Calculated properties

At the DFT (r2SCAN) level, the (11-20) surface of MgZn3Se3Te (R3m) (6.2 Å film) shows a conduction band minimum below the vacuum level of 3.34 eV.

According to DFT (LDA), the (112̄0) facet of ordered AlP₀.₄As₀.₂Sb₀.₄ (R3m) (8.2 Å film) has a conduction band minimum below the vacuum level of 4.36 eV.

At the DFT (r2SCAN) level, the (001) facet of YSeO₃F (P2₁/c) (3.5 Å film) shows a conduction band minimum below the vacuum level of 2.54 eV.

According to EV93, the (110) facet of Sr₄O₃F₂ (C2/m) (10.2 Å film) has a conduction band minimum below the vacuum level of 1.80 eV.

At the WC level, a (110) film of Al2PAs (about 8 Å thick, with Sb for the outermost As) shows a conduction band minimum below the vacuum level of 4.36 eV.

At the rVV10 level, the (110) surface of CaC4O4 (I41/amd) (9.7 Å film) shows a conduction band minimum below the vacuum level of 3.54 eV.

According to r2SCAN+D4, the (100) surface of SrCaHgP2 (Cmc21) (8.5 Å film) has a conduction band minimum below the vacuum level of 2.97 eV.

According to HSEsol, the (110) surface of FeN4 (P-1) (3.6 Å film) has a conduction band minimum below the vacuum level of 4.23 eV.

At the hybrid DFT (HSE06) level, a neutral Cl vacancy in a sheet of CdCl2 (36-atom cell) (remark: doubtful) shows a conduction band minimum below the vacuum level of 4.78 eV.

According to hybrid DFT (HSE06), the (100) surface of BaSrCdAs2 (Cmc21) (9.0 Å film) has a conduction band minimum below the vacuum level of 2.80 eV.

At the rMS-RPBEl level, the (110) facet of Al₂CS (I4̄2d) (10.6 Å film) shows a conduction band minimum below the vacuum level of 3.48 eV.

At the MS0 level, the (110) surface of ScMoO4F (C2/m) (10.5 Å film) shows a conduction band minimum below the vacuum level of 4.82 eV.